compound	method	DOS near EF (about ±0.4 eV) [states/eV per atom]
D022 Pd₃In	TM	0.575